Simulation summary

Ga$_{2}$Al$_{6}$N$_{4}$SbAs$_{3}$ in #8 / PET-OMat-S (machine-learned potential) / volume per atom: 17.4 Å³ per atom
SrMg$_{5}$Te$_{2}$Se$_{4}$ in #5 / hybrid DFT (HSE06) / mean bond length at the Te site for 6-fold coordination: 2.970 Å / mean bond length at the Se site for 6-fold coordination: 2.849 Å
HfTi$_{2}$Co$_{2}$Li$_{3}$ in #40 / DFT (r2SCAN) / theoretical density: 5.601 g cm⁻³ / cell length a: 5.880 Å / length of lattice vector b: 12.01 Å / unit-cell edge length c: 6.936 Å / mean bond length at the Hf site for 12-fold coordination: 2.818 Å / mean bond length at the Ti site for 12-fold coordination: 2.805 Å
SnZrNb$_{2}$S$_{8}$ in #156 / HLE17 / electronic DOS in a window of about ±0.4 eV centered on the Fermi energy: 0.385 states/eV per atom